Within DFT-PBEsol, BaLaCu$_2$Sb$_2$ in P$\bar{3}$m1 (remark: doubtful) is found to have a ρ$_0$ × λ (∥ c) of 231.5 10⁻¹⁶ Ω m². Within DFT (r2SCAN), SiC (carborundum) in I2$_1$2$_1$2$_1$ ((001) plane strained biaxially by +0.5%) is found to have a lowest ω$_{opt}$(Γ) (< 0 if imaginary) of 250.4 cm⁻¹.